| Compound | System | Method | Remark | Carbon–hydrogen bond length [Å] | Carbon–oxygen bond length [Å] | Bond distance R(C–C) [Å] | Vertical offset Δz from the highest non-H atom of the pre-adsorption surface [Å] |
|---|---|---|---|---|---|---|---|
| bare (-111) surface of monoclinic HfO2 | C atom (in C3H7O; bonded to H, O and 2 C) of the adsorbed product of the step Ti(OiPr)4 → Ti(OiPr)3* + OiPr*, coverage = 0.76/nm2 | r2SCAN+rVV10 | the product may have lower forms | 1.10 | 1.40 | 1.52 | 2.4 |